DFT results

PBEsol ΔSCF on r2SCAN+rVV10 geometries predicts that a surface Cu atom (bonded to 9 Cu, and to Cl of the adsorbate; level with the adsorbate-free surface's top heavy atom; one of 6 alike) beside the adsorbed product of the step WCl4* → WCl3* + Cl* (earlier: WCl5 dissociates at its bond to Cl) on adsorbate-free Cu (111) facet (adsorbed at a surface density of 1.14 × 10¹⁴ per cm²) (remark: its lab check passed, but had no case like this; the product may have lower forms) has a Cu 2p3/2 core-level binding energy (CLBE, Fermi-level reference, aligned to one measured peak) of 932.57 eV and a ΔBE(Cu 2p3/2) vs. the substrate peak of -0.24 eV.